{"compound": "the second transition state in the aqueous cleavage of the Si-Sn bond of SiF3-SnH3 (a cluster model of SiGeSn) by OH⁻", "system": "3 further explicit waters, etchant at 1 mol/L, associative path; at this point: Si-Sn breaks", "method": "B3LYP-D4/C-PCM", "Si–Sn(leaving group) distance [Å]": 3.203, "imaginary frequency magnitude [cm^-1]": 79}
{"compound": "Ca and Si co-doped wurtzite GaN (4.17% and 4.17% of cation sites, respectively)", "system": "zero stress, one Ga44Ca2Si2N48 special quasirandom structure (SQS)", "method": "HSE06 on r2SCAN+rVV10 geometries", "remark": "this method missed its lab check", "theoretical E_gap (counting any defect levels) [eV]": 3.2}
{"compound": "2H-MoSe2", "space_group": "P63/mmc", "system": "interstitial O", "method": "r2SCAN+rVV10", "remark": "the spin is unsure; a lower state may be missing", "number of unpaired electrons (q = 0)": 0.0, "number of unpaired electrons (q = -1)": 1, "O local moment for q = -1 (PAW sphere) [μB]": 0.00}
{"compound": "otherwise hydrogen-terminated Si(001) 2x1 surface with rebonded SB-type steps", "system": "reaction SiF4(g) → SiF3* + F* (dissociative adsorption) at two neighbouring rebonded atoms at a step's foot (bare Si and bare Si), 4.73 nm² surface cell", "method": "r2SCAN+rVV10", "d(Si–Si) at the TS (bond formed) [Å]": 2.55, "R(F-Si) in the transition-state geometry, new bond [Å]": 2.48, "d(Si–F) at the TS (bond cleaved) [Å]": 1.66, "lower bound on ν‡ (imaginary mode, absolute value) [cm^-1]": 66}
{"compound": "Al(C2H5)3 dissociation into Al(C2H5)2 and C2H5 on the Al-terminated (110) surface of γ-TiAl", "method": "rev-vdW-DF2", "remark": "this method missed its lab check; it probably has a faster way to split; a reactant or product has no intact minimum", "intrinsic activation energy of the surface step, from the adsorbed reactant [eV]": 0.02, "transition-state energy referenced to the vapor-phase reactant [eV]": -1.12}
{"compound": "hexagonal ZnO (zinc monoxide)", "space_group": "No. 186", "system": "intrinsic I_2 fault on the (0001) plane, ε_zz = −3% (z ∥ plane normal), enthalpy at the corresponding fixed σ_zz", "method": "r²SCAN", "remark": "not checked against measurements", "planar fault energy [mJ/m²]": 87.9}
{"compound": "solid Al(C9H15N2)(Me)2 (C9H15N2 has SMILES CC(C)(C)NCc1ccc[n-]1)", "system": "crystal of discrete molecules packed in P21/c, 4 f.u. in the primitive cell", "method": "rev-vdW-DF2", "mean bond length ⟨d(Al–N)⟩ [Å]": 1.972, "mean bond length ⟨d(Al–C)⟩ [Å]": 1.976, "shortest intermolecular C···H distance [Å]": 2.29, "shortest intermolecular N···H distance [Å]": 2.69, "shortest nonbonded H...H distance between molecules [Å]": 2.30, "shortest intermolecular Al···C distance [Å]": 4.26}
{"compound": "amorphous In-Ga-Zn oxide (In:Ga:Zn = 3:1:1)", "system": "Zn atom (bonded to 4 O at 2.00 to 2.03 Å), defect-free, quenched sample 2", "method": "LAK on r2SCAN geometries", "remark": "such values missed their lab check; a learned potential made the glass; the sign means little, as η is near 1", "⁶⁷Zn NMR quadrupolar coupling parameter C_Q [MHz]": 12.7}
{"compound": "Ga and Lu co-doped wurtzite AlN (12.5% and 12.5% of cation sites, respectively)", "system": "zero stress, one Al36Ga6Lu6N48 special quasirandom structure (SQS)", "method": "DFT-LDA", "ε_11^S (static, ⊥ c)": 8.95, "c-axis static dielectric constant, strain-clamped": 10.66}
{"compound": "amorphous indium gallium zinc oxide with an atomic ratio of In:Ga:Zn = 3:1:2", "system": "Ga atom (neighbours O at 1.84, 1.85, 1.86 and 2.03 Å; nearest metal Ga at 2.82 Å; 1.96 Å from the defect) at an O vacancy holding one H (charge 0; as H on metal; the missing O was bonded to 2 In, 1 Ga and 1 Zn; nearest metals Zn at 1.9 Å, Ga at 2.0 Å, In at 2.1 Å, In at 2.2 Å and Ga at 3.7 Å)", "method": "HSE06 on r2SCAN geometries", "remark": "not checked against measurements; a learned potential made the glass; it may ionize in a larger cell; this method's Ga and In couplings were 30 to 70% too small in two measured radicals; the isotropic part lacks core polarization; this form is never the stable one in HSE06", "⁶⁹Ga isotropic hyperfine coupling constant [MHz]": 121, "⁶⁹Ga hyperfine tensor principal component with the smallest absolute value [MHz]": 110, "intermediate-magnitude principal value of the ⁶⁹Ga hyperfine tensor [MHz]": 111, "⁶⁹Ga hyperfine tensor eigenvalue of greatest magnitude [MHz]": 142}
{"compound": "monoclinic zirconium(IV) oxide", "space_group": "No. 14", "system": "substitutional Si impurity at the O site (Si_O), Wyckoff position 4e, coordinated by 3 Zr and 1 O at an average distance of 2.21 Å", "method": "DD-RSH-CAM", "shortest Si–Zr bond length, q = -4 [Å]": 2.44, "Si dopant offset from the lattice site at q = -4 [Å]": 1.27}
{"compound": "amorphous Al2O3 surface with an OH density of 7.2 nm⁻²", "system": "reaction O-H* + AlMe2(OiPr) → O-AlMe2* + iPrOH (AlMe2(OiPr) = isopropoxodimethylaluminium) at a full inhibitor layer of aniline (bound by aniline + OH* → C6H6N* + H2O; 4.5 per nm²), less one molecule per cell,, lateral cell area 1.11 nm², under 10 Pa of gas", "method": "transition-state theory on r2SCAN+rVV10", "remark": "not checked against measurements; an unconfirmed saddle; one patch of a glass that a learned potential made; the slab has a lower form; with estimated vibrations", "log10 of the frequency factor for reaction of the adsorbed molecule in s⁻¹ at 250 °C": 13.1, "log10 k_fwd (k_fwd in s⁻¹, adsorbed reactant) at 250 °C": 5.5}
{"compound": "O at an interstitial site in amorphous In-Ga-Zn oxide (In:Ga:Zn = 1:3:2 at. ratio)", "system": "Fermi energy at E_C, chemical potential set by ½O2", "method": "HSE", "remark": "a learned potential made the glass; not checked against measurements, and a related check on crystals missed", "root-mean-square deviation of the formation energy from its site average, charge 0 [eV]": 0.20, "root-mean-square deviation of the formation energy from its site average, charge -2 [eV]": 0.35}
{"compound": "O_Ti defect 5.1 Å beneath the Si/Ti-terminated (210) surface of TiSi", "system": "axes b < c < a, O relaxes off the site", "method": "rev-vdW-DF2", "vertical position of O above the clean surface's outermost atoms [Å]": -3.96, "O displacement from the ideal lattice site [Å]": 1.73, "closest oxygen–silicon contact distance [Å]": 1.82, "closest oxygen–titanium contact distance [Å]": 2.04, "Bader charge of the oxygen atom [e]": -1.41, "maximum host-atom displacement Δr_max [Å]": 0.20}
{"compound": "single Cu adatom on θ-TaN(0001), with a full layer of NH in the places of the next N", "method": "rev-vdW-DF2", "remark": "an idealized termination", "d(ad–N), shortest, most stable site [Å]": 1.98, "height above the topmost atom of the clean surface at the most stable adsorption site [Å]": -0.03, "Bader charge at the most stable site [e]": 0.52, "adatom local spin magnetic moment, magnitude, by Hirshfeld analysis at the energetically most favourable site [μB]": 0.00}
{"compound": "cubic TaC (tantalum(IV) carbide)", "space_group": "No. 225", "system": "V_Ta–O complex, O coordinated to 5 Ta, host C displaced off-site, vacancy formation energy included, O from H2O releasing H2, removed Ta referenced to elemental Ta", "method": "r2SCAN+rVV10 on rescaled r2SCAN geometries", "remark": "not checked against measurements", "dissolution energy neglecting zero-point vibrations [eV]": 5.06, "solution energy E_sol with r²SCAN ZPE [eV]": 4.82}
{"compound": "an isolated pair of neutral Ne and Ca atoms", "system": "lowest electronic state found, spin-unrestricted", "method": "scalar-relativistic CCSD(T)", "remark": "unlike r2SCAN's", "net number of unpaired electrons at 0.8 Å": 0.00}
{"compound": "CHCHCCHCHO/Cu(111)", "method": "optB88-vdW//rev-vdW-DF2", "remark": "the same calculation in rev-vdW-DF2 missed its lab check", "formation energy w.r.t. CH4(g) + H2O(g) + H2(g) [eV]": 7.24}
{"compound": "alpha-cristobalite SiO2 (101) surface carrying 4.9 × 10¹⁴ single silanols/cm²", "system": "band of the bend of CH bonded to two C and Ru (mixed with the C-C stretch of CH bonded to two C and Ru; the 3rd highest in wavenumber of 5 such; 2 modes per cell) at the reacting site after the step O-H* + RuCp2 → O-Ru(C5H5)* + CpH, cell area 1.6 nm²", "method": "GGA-PBEsol", "remark": "not checked against measurements; the product may have lower forms", "I_IR per cell (E ⊥ surface) [km/mol]": 2.7}
{"compound": "wurtzite beryllium monoxide", "system": "substitutional P impurity at the O site (P_O), charge state q = 0, spin S = 1/2", "method": "GGA-PBEsol", "remark": "its small supercell probably lowers the symmetry; from a small supercell, whose images affect the defect strongly; rough, as an atom is too loosely held to be harmonic", "on-site IFC of P (softest axis) [eV/Å²]": 13.5, "on-site force constant of P along the intermediate principal axis [eV/Å²]": 24.0, "on-site spring constant k_max of phosphorus in the direction of greatest stiffness [eV/Å²]": 25.5}
{"compound": "HF* → F* + H* on F-precovered Mo(110) (10.7 F atoms/nm²)", "system": "surface cell area 1.12 nm²", "method": "rev-vdW-DF2", "remark": "the layer has a lower arrangement that the search missed; the layer rearranges into a higher form than its reference, and a lower one may exist", "F–H distance in the transition state, breaking bond [Å]": 1.17, "modulus of the imaginary harmonic frequency of the transition structure on a rigid slab [cm^-1]": 906, "net Bader charge of the adsorbate at the transition state [e]": -0.39, "zero-point energy correction to the forward activation energy [eV]": -0.16}
{"compound": "Ti(OH)4(H2O)2 + C4H6O5 = Ti(C4H3O5)(OH)(H2O)2 + 3 H2O (aqueous)", "system": "ligand, in any protonation state: L-malate", "method": "ωB97M-V/SMD//B3LYP-D4 with no outer waters", "remark": "not checked against measurements, and ωB97M-V/SMD's mean absolute error on binding constants is 8.1 log units", "log K at 25 °C": 10.5, "standard Gibbs energy of reaction (Δ_rG°) at 25 °C [kJ/mol]": -60.0}
{"compound": "amorphous In-Ga-Zn oxide (In:Ga:Zn = 4:1:1)", "system": "Zn atom (bonded to 5 O; to 4 O without the defect; 3.60 Å from the defect) at interstitial H (charge -1; as H on metal; nearest metals In at 1.7 Å, In at 2.1 Å, In at 3.1 Å, Ga at 3.2 Å and Ga at 3.4 Å)", "method": "r²SCAN", "remark": "such values missed their lab check; a learned potential made the glass; usually not the lowest form at this charge; the sign means little, as η is near 1", "⁶⁷Zn NMR quadrupolar coupling parameter C_Q [MHz]": 24.6, "η (EFG)": 0.97}
{"compound": "amorphous In-Ga oxide (In:Ga = 1:2)", "system": "O atom (neighbours Ga at 1.83 Å (which has 4 O), Ga at 1.90 Å (3 O), Ga at 1.94 Å (5 O); 2.32 Å from the defect) at an O vacancy holding two H (charge +1; as H2; the missing O was bonded to 4 Ga; nearest metals Ga at 1.9 Å, Ga at 2.2 Å, Ga at 2.3 Å, Ga at 2.3 Å and Ga at 3.3 Å)", "method": "HSE06 on r2SCAN geometries", "remark": "not checked against measurements; a learned potential made the glass; this form is never the stable one in HSE06", "one-third of the trace of the ¹⁷O hyperfine tensor [MHz]": -35.3, "¹⁷O hyperfine tensor eigenvalue closest to zero [MHz]": -24.3, "¹⁷O hyperfine tensor eigenvalue of second-largest magnitude [MHz]": -24.5, "¹⁷O hyperfine tensor eigenvalue of greatest magnitude [MHz]": -57.3}